Q: What does a mean-field microkinetic model on optB88-vdW//rev-vdW-DF2 (worse than guessing on published processes) give for Si-terminated C49-TiSi2(021) (axes a < c < b) under thermal ALD of TiSi2 with Ti(CH3CH(CH3)O)4 and SiH2I2 pulses in that sequence (doses: 10 Pa for 2 s then 100 Pa for 10 s, with 5 s purges) (remark: this model missed its lab check; growth from the precursor alone may be false; the model has no sink for the precursor's carbon, so any that stays limits growth; some by-products' volatility is assumed; no growth of TiSi2, with solid C favoured; that may be false, as this functional puts deposition too far uphill)?
A: The net Si growth per cycle (200 °C) is 0.00 atoms/nm² and the net Ti growth per cycle (200 °C) is 0.00 atoms/nm².

Q: What does a mean-field microkinetic model on rev-vdW-DF2 (worse than guessing on published processes) give for thermal ALD of Ti5Si3 on Si/Ti-terminated Ti5Si3(0001) from Ti(N(CH3)2)2Cl2, then Si2H6 (doses: 10 Pa for 2 s then 100 Pa for 10 s, with 5 s purges) (remark: this model missed its lab check; growth from the precursor alone may be false; the model has no sink for the precursor's carbon, so any that stays limits growth; no growth of Ti5Si3, with solid SiC favoured; that may be false, as this functional puts deposition too far uphill; not yet steady)?
A: The net Si growth per cycle (300 °C) is 0.088 atoms/nm² and the net Ti growth per cycle (300 °C) is 0.044 atoms/nm².

Task: estimate the result of a mean-field microkinetic model on rev-vdW-DF2 (worse than guessing on published processes) for thermal ALD of TiSi from the precursor Ti(C6H6)2 with SiCl4 as second and H2 as third reactant on Si-terminated TiSi(210) (axes b < c < a) (doses: 10 Pa for 2 s then 100 Pa for 10 s then 100 Pa for 10 s, with 5 s purges) (remark: this model missed its lab check; the model has no sink for the precursor's carbon, so any that stays limits growth; some by-products' volatility is assumed; self-limited growth, with solid TiC favoured).
Answer: net Si growth per cycle (400 °C) 0.23 atoms/nm² and net Ti growth per cycle (400 °C) 0.24 atoms/nm²

Q: What does a mean-field microkinetic model on RPBE//rev-vdW-DF2 (worse than guessing on published processes) give for thermal ALD of ZrSi2 on Si-terminated ZrSi2(021) (axes c < a < b) from Zr(CH3O)(MeCp)2(CH3), then SiH4 (doses: 10 Pa for 2 s then 100 Pa for 10 s, with 5 s purges) (remark: this model missed its lab check; the model has no sink for the precursor's carbon, so any that stays limits growth; no growth of ZrSi2; that may be false, as this functional puts deposition too far uphill)?
A: The net Si growth per cycle (100 °C) is 0.00 atoms/nm², the net Zr growth per cycle (100 °C) is 0.00 atoms/nm², the net Si growth per cycle (200 °C) is 0.00 atoms/nm² and the net Zr growth per cycle (200 °C) is 0.00 atoms/nm².